Calculated properties

## clean Cu(111), Ge atom (bonded to 3 Cu of the surface) of reacted GeCl2 (split into Ge (on Cu) and 2 × Cl (on Cu)), surface coverage 1.14 nm⁻²
PBEsol ΔSCF on r2SCAN+rVV10 geometries results
remark: not checked against measurements; a 3p hole stands in for the 3d one; other products may be lower
Ge 3d5/2 CLS relative to Ge coordinated to 2 Cl in an isolated GeCl₂ molecule, with the pre-adsorption surface work function added: -4.98 eV

## pristine CoSi₂(111) terminated by a complete Si–Co–Si triple layer, Ge atom (in Cl3Ge; bonded to 3 Cl, and to Co of the surface) of reacted GeCl4 (split into Cl3Ge (on Co and Si) and Cl (on Co and Si)), surface coverage 0.91 nm⁻²
RPBE ΔSCF on r2SCAN+rVV10 geometries results
remark: not checked against measurements; a 3p hole stands in for the 3d one; other products may be lower
Ge 3d5/2 CLS relative to Ge coordinated to 4 Cl in an isolated GeCl₄ molecule, with the pre-adsorption surface work function added: -3.59 eV

## pristine p(2×2)-reconstructed Si(100) with buckled dimers, Ge atom (in GeH3; bonded to 3 H, and to Si of the surface) of reacted GeH4 (split into GeH3 (on Si) and H (on Si)), surface coverage 0.85 nm⁻²
PBEsol ΔSCF on r2SCAN+rVV10 geometries results
remark: not checked against measurements; a 3p hole stands in for the 3d one; other products may be lower
shift in Ge 3d5/2 core ionisation energy relative to germanium attached to 4 H in GeH₄ gas: -1.84 eV

## bare NiAl(110), Ge atom (in GeH3; bonded to 3 H, and to 2 Ni of the surface) of reacted GeH4 (split into GeH3 (on Ni) and H (on Ni)), coverage 1.08 per nm²
r2SCAN ΔSCF on r2SCAN+rVV10 geometries results
remark: not checked against measurements; a 3p hole stands in for the 3d one; other products may be lower
Ge 3d5/2 CLS relative to Ge coordinated to 4 H in an isolated GeH₄ molecule, with the pre-adsorption surface work function added: -2.56 eV
initial-state Ge 3d5/2 binding energy shift (vs. Ge bound to 4 H in gaseous GeH₄, work function of the adsorbate-free surface added): 0.92 eV
final-state (FS) term of the Ge 3d5/2 CLS (ref. Ge bound to 4 H in GeH₄ gas, adsorbate-free surface WF added): -3.48 eV